First-principles data

r2SCAN on r2SCAN+rVV10 geometries predicts that a surface Ru atom (bonded to 2 H and 9 Ru, and to N of the adsorbate; 0.1 Å above the adsorbate-free surface's top heavy atom; one of 3 alike) beside reacted atomic N (turned into NH (with H from the slab, on Ru)) on Ru(0001), with a full layer of H in fcc hollows (coverage 0.99 per nm²) (remark: other products may be lower) has a net Bader charge of the ruthenium atom in the ground state of 0.32 e and a Bader atomic charge q(Ru) in the core-hole final state, hole charge counted of -0.01 e.
r2SCAN on r2SCAN+rVV10 geometries predicts that a surface Ru atom (bonded to 6 Al and 4 Ru, and to F of the adsorbate; level with the adsorbate-free surface's top heavy atom) beside intact adsorbed TiF4 on clean RuAl(110) surface (coverage 1.00 per nm²) has a net Bader charge of the ruthenium atom in the ground state of -1.54 e and a Bader atomic charge q(Ru) in the core-hole final state, hole charge counted of -1.41 e.